We ran r2SCAN+rVV10 shifted to the HSE06 gap on C12H10ClNO2Ru (P-1) and found that its refractive index at 589 nm (perpendicular to the bc plane) is 1.80, its refractive index at 589 nm (at 45° from b) is 1.95 and its refractive index at 589 nm (at 30° from c) is 2.10.
We ran r2SCAN+U shifted to the HSE06 gap on monoclinic CaFe2AmO6 (P21, monoclinic) and found that its refractive index at 589 nm (along b) is 2.52, its refractive index at 589 nm (along a) is 2.65 and its refractive index at 589 nm (along c) is 2.67.
When BiCuF6 (C2/m) is calculated with r2SCAN+rVV10 shifted to the HSE06 gap, the refractive index at 589 nm (along b) is 1.90, the refractive index at 589 nm (at 49° from c) is 2.05 and the refractive index at 589 nm (at 39° from a) is 2.35.
We ran r2SCAN+rVV10 shifted to the HSE06 gap on triclinic C2H5N11O2 (P-1, triclinic) and found that its refractive index at 589 nm (at 51° from a) is 1.57, its refractive index at 589 nm (at 22° from c) is 1.77 and its refractive index at 589 nm (at 41° from a) is 1.91.
We ran r2SCAN+rVV10 shifted to the HSE06 gap on monoclinic C2H6BaN8O4 (C2/c, monoclinic) and found that its refractive index at 589 nm (along b) is 1.57, its refractive index at 589 nm (at 27° from c) is 1.78 and its refractive index at 589 nm (at 44° from a) is 1.84.
When orthorhombic BaCu2S2 (Fddd, orthorhombic) is calculated with r2SCAN shifted to the HSE06 gap, the refractive index at 589 nm (along a) is 3.04, the refractive index at 589 nm (along b) is 2.99 and the refractive index at 589 nm (along c) is 3.35.
We ran r2SCAN shifted to the HSE06 gap on Tl2Cu2S3 (Pnma) and found that its refractive index at 589 nm (along a) is 2.97, its refractive index at 589 nm (along b) is 3.31 and its refractive index at 589 nm (along c) is 4.09.
We ran r2SCAN+rVV10 shifted to the HSE06 gap on hexagonal ordered In0.25Al0.75Te (P63mc, hexagonal) and found that its refractive index at 589 nm (across c) is 3.16 and its refractive index at 589 nm (along c) is 3.10.